First-principles data

Q: What does r2SCAN+D3(BJ)-ATM give for S on the O site (S(O)) (site 3 of 3) in Ta2O5 [No. 65] (1 in every 30 substituted)?
A: The substitution energy is 3.98 eV.

Q: What does SCAN+rVV10 give for V substituting for Pd in L12 PdCu3 [Pm-3m] (1 in 8) (remark: doubtful: it includes the strain energy of another functional's geometry)?
A: The substitution energy is 1.08 eV.

Q: What does SevenNet-0 (machine-learned potential) give for Br on the I site (Br(I)) (site 2 of 2) in a sheet of Bi2SSeI2 (1 in every 12 substituted)?
A: The substitution energy is -0.37 eV.

Task: estimate the SevenNet-0 (machine-learned potential) result for Ir substituting for Ru in MgSc3Ru2 [P4/mmm] (1 in 8).
Answer: substitution energy -1.13 eV

Task: estimate the DFT (PBEsol) result for Ag on the Ir site (Ag(Ir)) in Ca2RuIrSn4 [No. 38] (1 in every 4 substituted).
Answer: substitution energy 0.76 eV

Q: What does DFT (PBEsol) give for Pb on the Mo site (Pb(Mo)) (site 1 of 4) in TaMo3 [No. 123] (1 in every 24 substituted) (remark: doubtful)?
A: The substitution energy is 2.92 eV.

Q: What does TM give for Zn on the In site (Zn(In)) in InVO4-V (1 in every 4 substituted) (remark: doubtful: it includes the strain energy of another functional's geometry)?
A: The substitution energy is 2.45 eV.

Task: estimate the rVV10 result for Zn on the Ge site (Zn(Ge)) (next to 3 Hf and 6 Rh) in HfRhGe [No. 157] (1 in every 9 substituted) (remark: doubtful: it includes the strain energy of another functional's geometry).
Answer: substitution energy 0.32 eV

Q: What does MACE-MPA-0 (machine-learned potential) give for Sb on the Se site (Sb(Se)) in Rb2Cd2OSe2 [No. 12] (1 in every 8 substituted)?
A: The substitution energy is 1.81 eV.

Task: estimate the MACE-MPA-0 (machine-learned potential) result for Te on the P site (Te(P)) in GaAlPAs [No. 156] (1 in every 9 substituted).
Answer: substitution energy 0.41 eV

Q: What does r2SCAN+D3(BJ) give for Sb on the Te site (Sb(Te)) (next to 2 In, 1 La and 3 Sr) in Sr2LaInTe4 [No. 10] (1 in every 16 substituted) (remark: doubtful: it includes the strain energy of another functional's geometry)?
A: The substitution energy is 1.66 eV.

Task: estimate the HSE06 hybrid DFT result for Nb on the Pt site (Nb(Pt)) (11-fold site) in Pt2Si [No. 157] (1 in every 18 substituted) (remark: doubtful: it includes the strain energy of another functional's geometry).
Answer: substitution energy 0.51 eV